Relaxed structures from a DFT study of the recoil ejection of F from the surface of initially bare cubic TaN(100), then modified (N replaced by 3 F: 5.2 per nm²)

They can include metastable forms, forms that only their symmetry keeps from distorting, and reference structures, such as a clean host or a free molecule. Many lattices were held, and may come from another functional. Learned potentials proposed many of the starting structures, and made any amorphous part.

A slab (12 F, 28 N and 32 Ta atoms), relaxed in r2SCAN with the first 32 atoms held:
72
Lattice="8.7743 0 0 0 8.7743 0 0 0 23.8" pbc="T T F"
N 0 0 2
Ta 2.194 0 2
N 4.387 0 2
Ta 6.581 0 2
Ta 0 2.194 2
N 2.194 2.194 2
Ta 4.387 2.194 2
N 6.581 2.194 2
N 0 4.387 2
Ta 2.194 4.387 2
N 4.387 4.387 2
Ta 6.581 4.387 2
Ta 0 6.581 2
N 2.194 6.581 2
Ta 4.387 6.581 2
N 6.581 6.581 2
Ta 0 0 4.194
N 2.194 0 4.194
Ta 4.387 0 4.194
N 6.581 0 4.194
N 0 2.194 4.194
Ta 2.194 2.194 4.194
N 4.387 2.194 4.194
Ta 6.581 2.194 4.194
Ta 0 4.387 4.194
N 2.194 4.387 4.194
Ta 4.387 4.387 4.194
N 6.581 4.387 4.194
N 0 6.581 4.194
Ta 2.194 6.581 4.194
N 4.387 6.581 4.194
Ta 6.581 6.581 4.194
F 6.595 2.204 6.245
F 4.392 0.003 6.253
F 2.178 2.185 6.263
F 0.002 4.388 6.26
F 4.371 4.394 6.252
F 2.175 6.562 6.252
F 6.572 6.565 6.264
F 0.004 8.761 6.252
N 6.577 0.007 8.216
N 4.393 2.19 8.206
N 8.75 2.197 8.238
N 6.585 4.366 8.224
N 4.365 6.579 8.248
N 2.191 8.754 8.245
Ta 6.599 2.232 8.314
N 2.18 4.366 8.287
N 8.752 6.568 8.286
Ta 2.134 2.19 8.389
Ta 0.007 4.395 8.448
Ta 4.358 4.385 8.42
Ta 2.146 6.538 8.399
Ta 6.58 6.506 8.389
Ta 8.772 8.745 8.424
Ta 4.384 8.77 8.369
Ta 2.178 0.059 10.346
Ta 4.305 2.045 10.286
Ta 4.45 6.563 10.346
Ta 6.435 8.694 10.288
Ta 8.74 2.255 10.372
Ta 6.642 4.346 10.37
Ta 2.214 4.375 10.424
Ta 8.76 6.602 10.423
N 6.46 2.07 10.488
N 2.116 2.283 10.75
N 6.672 6.502 10.749
N 4.257 8.642 10.735
F 1.024 5.411 11.836
F 7.935 3.547 11.901
F 3.575 5.42 11.851
F 1.033 7.963 11.85
